- ZnGeO$_{3}$ ilmenite, Na$_{\mathrm{Ge}}$ defect, 1 of 8 replaced: r2SCAN+D3(BJ) M$_{tot}$ per cell 3 μ_B, maximum spin magnetic moment on a single atom 0.421 μ_B
- tetragonal As2 Cd1 Cs2 Sr1 in P$\bar{4}$m2, tetragonal, neutral As$_{\mathrm{Cd}}$ defect, 48-atom supercell: MS1 M$_{tot}$ per cell 1 μ_B, maximum spin magnetic moment on a single atom 0.182 μ_B
- chalcopyrite CuAlSe$_{2}$, Mn$_{\mathrm{Al}}$ defect, 1 of 8 replaced: PBEsol M$_{tot}$ per cell 4 μ_B, maximum spin magnetic moment on a single atom 3.842 μ_B
- rhombohedral Cl6 Mn1 Na2 Pb1 in R3, rhombohedral, S$_{\mathrm{Cl}}$ defect (site 1 of 2), 1 of 24 replaced: PBEsol M$_{tot}$ per cell 19 μ_B, maximum spin magnetic moment on a single atom 4.409 μ_B
- Li2SiO3 in Cmc21, B substituting for Si, 1 in 6: PBEsol M$_{tot}$ per cell 1 μ_B, maximum spin magnetic moment on a single atom 0.301 μ_B
- trigonal Cr1 Li1 O4 Rb1 in P31c, trigonal, Cl$_{\mathrm{O}}$ defect (5-fold site), 1 of 24 replaced: HSE06 M$_{tot}$ per cell 1 μ_B, maximum spin magnetic moment on a single atom 0.922 μ_B
- CoCN2 in P63/mmc, neutral N vacancy, 32-atom cell: HSE06 (remark: doubtful) M$_{tot}$ per cell 9 μ_B, maximum spin magnetic moment on a single atom 2.224 μ_B
- triclinic Ca1 Cu1 O8 W2 in P$\bar{1}$, triclinic, neutral Cu$_{\mathrm{W}}$ defect, 36-atom supercell: SOGGA (remark: doubtful: the moment doesn't fit the electron count, so bands are partly filled on this k-mesh) M$_{tot}$ per cell 1.572 μ_B, maximum spin magnetic moment on a single atom 0.619 μ_B